First-principles data

FeNbTe3 (space group P21/m) / r²SCAN+rVV10 / u_rms(Te) along a at 298 K: 0.101 angstrom / b-axis RMS displacement of Te at 298 K: 0.093 angstrom / u_rms of Te along c at 298 K: 0.099 angstrom
orthorhombic Al6Fe (space group Cmcm, no. 63) / r2SCAN / rate of change of the top mode's frequency with pressure: 5.7 cm-1/GPa / mode Grüneisen parameter γ of the highest optical phonon: 1.43 / smallest Gruneisen parameter of phonon modes at 50 cm-1 and above: 0.6 / B: 118 GPa